Calculated properties

HSE06 gives the zinc-zinc pair (Zn_In–Zn_In) in cubic indium oxide (charge -1, spin 1/2, on the In site with 6 O at a mean 2.18 Å and the In site with 6 O at a mean 2.19 Å, about C1 symmetry, nucleus: In with 6 O at 2.14 to 2.25 Å, 2.25 Å from the atom with the most spin) (remark: this charge is never the stable one; the isotropic part lacks core polarization) an isotropic part of the ¹¹⁵In hyperfine interaction of -187 MHz and a ¹¹⁵In dipolar hyperfine coupling T (A∥ = A_iso + 2T) of -3.83 MHz. DD-PBE0 on HSE06 geometries predicts that a tungsten-for-indium substitution (W_In) in monoclinic IGZO (InGaZnO4) (P2/m, No. 10) (Ga and Zn ordered in rows, charge +1, spin 1, on the In site with 6 O at a mean 2.19 Å, about C2h symmetry, nucleus: In with 6 O at 2.14 to 2.24 Å, 3.33 Å from the atom with the most spin, mean of 4 alike) (remark: sensitive to the k-mesh; the isotropic part lacks core polarization) has an isotropic part of the ¹¹⁵In hyperfine interaction of 233 MHz and a ¹¹⁵In dipolar hyperfine coupling T (A∥ = A_iso + 2T) of 2.66 MHz. r2SCAN on HSE06 geometries gives a silicon-for-phosphorus substitution (Si_P) in cubic indium phosphide (F-43m, No. 216) (charge 0, spin 1/2, about Cs symmetry, nucleus: In with 3 P at 2.55 to 2.59 Å and 1 Si at 2.56 Å, 2.56 Å from the atom with the most spin, mean of 2 alike) (remark: sensitive to the k-mesh; the isotropic part lacks core polarization; in a test radical the isotropic part was over 25% off the all-electron value) an isotropic part of the ¹¹⁵In hyperfine interaction of -39.0 MHz and a ¹¹⁵In dipolar hyperfine coupling T (A∥ = A_iso + 2T) of 7.77 MHz.